First-principles data

At the DFT (PBEsol) level, the (001) surface of bcc elemental iron (11.3 Å thick) shows an electronic density of states near the Fermi level (within about 0.2 eV) of 1.212 states/eV per atom, a spin polarization around the Fermi energy of -7.09 % and a largest atomic spin magnetic moment of 2.951 Bohr magnetons.
At the DFT (PBE) level, the (010) surface of Fe2CoNi (space group Cm, no. 8) (6.3 Å thick) shows an electronic density of states near the Fermi level (within about 0.2 eV) of 0.995 states/eV per atom, a spin polarization around the Fermi energy of -65.49 % and a largest atomic spin magnetic moment of 2.913 Bohr magnetons.
According to DFT (PBEsol), the (110) surface of Mo6C5 (space group C2/m, no. 12) (8.8 Å thick) has an electronic density of states near the Fermi level (within about 0.2 eV) of 0.462 states/eV per atom.
According to r2SCAN+rVV10, the (010) surface of NbWMo2 (space group Cmm2, no. 35) (9.1 Å thick) has an electronic density of states near the Fermi level (within about 0.2 eV) of 0.741 states/eV per atom.
At the DFT (PBEsol) level, a (0001) film of Ni (about 12 Å thick, with Co for the outermost Ni) shows an electronic density of states near the Fermi level (within about 0.2 eV) of 1.468 states/eV per atom, a spin polarization around the Fermi energy of -77.77 % and a largest atomic spin magnetic moment of 1.741 Bohr magnetons.
According to DFT (PBEsol), the (10-10) surface of VMoN2 (space group P-3m1) (9.6 Å film) has an electronic density of states near the Fermi level (within about 0.2 eV) of 0.487 states/eV per atom.
According to r2SCAN meta-GGA, the (11-20) surface of WC-type molybdenum monophosphide (4.8 Å thick) has an electronic density of states near the Fermi level (within about 0.2 eV) of 0.348 states/eV per atom.
According to PW91, a (001) thin film of ScAg2 (~14 Å thick, outermost Ag replaced by Cu) has an electronic density of states near the Fermi level (within about 0.2 eV) of 0.789 states/eV per atom.
According to optB88-vdW, the (100) surface of beta-SrSi2 (space group I41/amd) (4.4 Å film) (remark: doubtful) has an electronic density of states near the Fermi level (within about 0.2 eV) of 0.694 states/eV per atom.
According to DFT-LDA, the (100) surface of IrNiGe2 (space group Pmn21, no. 31) (7.3 Å thick) has an electronic density of states near the Fermi level (within about 0.2 eV) of 0.624 states/eV per atom.
According to r2SCAN+SOC, a (010) thin film of WRuO4 (~14 Å thick ({110} of the parent tetragonal lattice), outermost O replaced by S) has an electronic density of states near the Fermi level (within about 0.2 eV) of 0.457 states/eV per atom.
According to DFT (PBEsol), a (110) thin film of BeNi (~11 Å thick, outermost Be replaced by Ga) has an electronic density of states near the Fermi level (within about 0.2 eV) of 0.372 states/eV per atom.
According to DFT (PBEsol), the (100) surface of MnP-type PdSi (space group Pnma) (5.5 Å film) has an electronic density of states near the Fermi level (within about 0.2 eV) of 0.525 states/eV per atom.
According to DFT (PBE), the (110) surface of HfTaC2 (space group P4/mmm, no. 123) (9.0 Å thick) has an electronic density of states near the Fermi level (within about 0.2 eV) of 0.218 states/eV per atom.
At the DFT (PBE) level, the (010) surface of W3SiGe5 (space group Fmm2, no. 42) (21.2 Å thick) shows an electronic density of states near the Fermi level (within about 0.2 eV) of 0.495 states/eV per atom.
According to optB88-vdW, a (111) film of La3In (about 9 Å thick, with Sn for the outermost In) has an electronic density of states near the Fermi level (within about 0.2 eV) of 1.373 states/eV per atom.